rev-vdW-DF2 run on HfZrSeO5 (Pm), -1% uniaxial strain along [010] (remark: doubtful) finished: hole effective mass mh* harmonically averaged over directions = 0.552 m_e
DFT (PBEsol) run on Cs₄CdSc₂Cl₁₂ (R3̄m, #166) (remark: doubtful) finished: hole effective mass mh* harmonically averaged over directions = 1.712 m_e